First-principles data

[HSE06+D3] AgCuZnSiTe4 (space group I-4): heat of formation = -0.22 eV atom⁻¹
[rev-vdW-DF2] NaHf3Te6 (space group P-3m1): heat of formation = -0.83 eV atom⁻¹
[r2SCAN] Cu2GeTe2Se (space group Cmc2_1): heat of formation = -0.15 eV atom⁻¹
[r²SCAN+rVV10] YSc2Sb (space group P4_2/n): heat of formation = -0.66 eV atom⁻¹
[r2SCAN] TbNi6Si4 (space group P-6m2): heat of formation = -0.69 eV atom⁻¹
[optB86b-vdW] Na2TiP2 (space group Ibam): heat of formation = -0.61 eV atom⁻¹
[PBEsol] V36CrRh17C18 (space group P-6m2): heat of formation = -0.52 eV atom⁻¹
[r2SCAN] Cu2MgGeTe4 (space group I-42m): heat of formation = -0.34 eV atom⁻¹
[r²SCANh] LuSc16In15O48 (space group R3): heat of formation = -2.90 eV atom⁻¹
[r2SCAN] Hf2ZrN4 (space group Cmcm): heat of formation = -1.86 eV atom⁻¹
[r²SCAN+rVV10] PbZrO4 (space group I4_1/a): heat of formation = -2.38 eV atom⁻¹
[r2SCAN] CoPd3 (space group Pm-3m): heat of formation = 0.01 eV atom⁻¹
[r2SCAN] SrCuBi (space group P6_3/mmc): heat of formation = -0.64 eV atom⁻¹
[r2SCAN] Nd3Ni3Bi4 (space group I-43d): heat of formation = -0.66 eV atom⁻¹
[PBEsol] Al5Se8 (space group F-43m): heat of formation = -0.76 eV atom⁻¹
[r2SCAN] Ni2Ir (space group Cmcm): heat of formation = 0.03 eV atom⁻¹
[r2SCAN] YZn3P3 (space group Cmcm), NSP calculation: heat of formation = -0.75 eV atom⁻¹
[r2SCAN] MnP-type NiGe: heat of formation = -0.27 eV atom⁻¹
[PBEsol] Co4Ni3 (space group P6_3/m): heat of formation = -0.01 eV atom⁻¹
[r2SCAN] La2Ni (space group Pnma): heat of formation = -0.21 eV atom⁻¹
[HSE06+D3] DyAsTe (space group Pnma): heat of formation = -1.48 eV atom⁻¹
[r2SCAN] MoZn3 (space group I4/mmm): heat of formation = 0.19 eV atom⁻¹
[r2SCAN] Cr3MnAl2 (space group P4mm): heat of formation = -0.15 eV atom⁻¹
[r²SCAN+rVV10] SrMg3In2 (space group C2/m): heat of formation = -0.29 eV atom⁻¹
[r2SCAN] BaZnP2O7 (space group P-1): heat of formation = -2.63 eV atom⁻¹
[r²SCAN+U] Sr16Ni15IrO48 (space group P-1): heat of formation = -1.85 eV atom⁻¹
[r2SCAN] Ag16Hg8Ge7IrS32 (space group P1): heat of formation = -0.27 eV atom⁻¹
[r2SCAN] AgZn16Si15O48 (space group P1): heat of formation = -2.31 eV atom⁻¹
[r²SCAN+D4] TeF4 (space group P212121): heat of formation = -2.25 eV atom⁻¹; vs observed: formation enthalpy = -1032.2 kJ/mol (298 K)
[r²SCANh] YBi2TaO7 (space group Imma): heat of formation = -2.44 eV atom⁻¹
[r2SCAN] Rb3TaO4 (space group Pnma): heat of formation = -2.42 eV atom⁻¹
[r²SCANh] Y3NTe3 (space group P2_1/c): heat of formation = -1.82 eV atom⁻¹